According to HSE, the (010) surface of CeRuSn [C2/m] (7.1 Å film) (remark: doubtful: it includes the strain energy of another functional's geometry) has a surface energy of 1.22 J m-2.